DFT results

With harmonic transition-state theory on RPBE//rev-vdW-DF2, we obtain for the reaction HCOOH* → COOH* + H* on Ru(0001) precovered with 1.9 (MeCp) per nm² (1.59 nm² cell) (remark: any barrier to entering the layer is left out) a log10(s_r) at 300 °C, with s_r the reactive sticking coefficient without blocking by the layer of -7.9. With harmonic transition-state theory on RPBE//rev-vdW-DF2, we obtain for the decomposition of HCOOH* to HCOO* + H* over Ir(111) in the presence of coadsorbed cyclopentadienyl (Cp) at 1.9 nm⁻² (simulation cell of 1.61 nm² in the surface plane) (remark: the layer has a lower arrangement that the search missed; any barrier to entering the layer is left out) a log10(s_r) at 300 °C, with s_r the reactive sticking coefficient without blocking by the layer of -6.8. With harmonic transition-state theory on rev-vdW-DF2, we obtain for HCOOH* decomposition into HCO* and OH* on the Mo(110) surface carrying 2.3 acac groups per nm² (1.75 nm² cell, acac: acetylacetonate) (remark: this method missed its lab check on clean surfaces' barriers; the layer has a lower arrangement that the search missed; any barrier to entering the layer is left out) a log10(s_r) at 300 °C, with s_r the reactive sticking coefficient without blocking by the layer of -0.1. With harmonic transition-state theory on r2SCAN+rVV10//rev-vdW-DF2, we obtain for the reaction Rh(C2H4)2(acac)* → Rh(C2H4)2* + acac* on Rh(211) precovered with 1.7 acac per nm² (1.78 nm² cell, acac: acetylacetonate) (remark: the same calculation in rev-vdW-DF2 missed its lab check on clean surfaces' barriers; a lower path may have been missed; any barrier to entering the layer is left out; DFT didn't follow the whole path; the slab's lower magnetic state isn't used; may be too fast, as any rise to the separated fragments isn't counted) a log10(s_r) at 300 °C, with s_r the reactive sticking coefficient without blocking by the layer of 0.0.